Computed values

When NaSi2N3 [Cmc21] is calculated with a fit to the RPA's screening (on r²SCAN's bands), the screening parameter is 1.41 Å⁻¹.
When BaSnS2 [P21/c, no. 14] is calculated with a fit to the RPA's screening (on r²SCAN's bands), the screening parameter is 1.21 Å⁻¹.
We ran a fit to the RPA's screening (on r²SCAN's bands) on kesterite-type Ag2ZnGeSe4 and found that its screening parameter is 1.21 Å⁻¹.
When barium copper sulfur fluoride [P4/nmm, no. 129] is calculated with a fit to the RPA's screening (on r²SCAN's bands), the screening parameter is 1.31 Å⁻¹.
We ran a fit to the RPA's screening (on r²SCAN's bands) on CsBiS2 [P63/mmc, no. 194] and found that its screening parameter is 1.19 Å⁻¹.
When LiBeH3 [R-3] is calculated with a fit to the RPA's screening (on r²SCAN's bands), the screening parameter is 1.18 Å⁻¹.
When Mg2Si [Fm-3m] is calculated with a fit to the RPA's screening (on r²SCAN's bands), the screening parameter is 1.13 Å⁻¹.
We ran a fit to the RPA's screening (on r²SCAN's bands) on cotunnite-type calcium chloride and found that its screening parameter is 1.35 Å⁻¹.
When LaAuSeS [Pbcm, no. 57] is calculated with a fit to the RPA's screening (on r²SCAN's bands), the screening parameter is 1.32 Å⁻¹.
We ran a fit to the RPA's screening (on r²SCAN's bands) on zinc thioaluminate [I-42m, no. 121] and found that its screening parameter is 1.26 Å⁻¹.
When potassium bisulfide [P21/m, no. 11] is calculated with a fit to the RPA's screening (on r²SCAN's bands), the screening parameter is 1.22 Å⁻¹.
We ran a fit to the RPA's screening (on r²SCAN's bands) on HgSeS2 [C2/c, no. 15] and found that its screening parameter is 1.21 Å⁻¹.
When Li3Al2H8(BH4) [P21, no. 4] is calculated with a fit to the RPA's screening (on r²SCAN's bands), the screening parameter is 1.11 Å⁻¹.
We ran a fit to the RPA's screening (on r²SCAN's bands) on CsTl4I5 [P4/mmm, no. 123] and found that its screening parameter is 1.15 Å⁻¹.
When defect chalcopyrite zinc indium telluride is calculated with a fit to the RPA's screening (on r²SCAN's bands), the screening parameter is 1.14 Å⁻¹.
We ran a fit to the RPA's screening (on r²SCAN's bands) on KLuP2S6 [P312] and found that its screening parameter is 1.20 Å⁻¹.